F6 Ni1 Sr2 [P$\bar{3}$m1, trigonal] by rev-vdW-DF2+SOC => largest atomic spin magnetic moment 1.653 μ_B, maximum on-site orbital magnetic moment (absolute value) 0.150 μ_B
Fe3 Nb3 O11 S1 [P1, triclinic], middle pair by r2SCAN (remark: not the ground state) => largest atomic spin magnetic moment 4.113 μ_B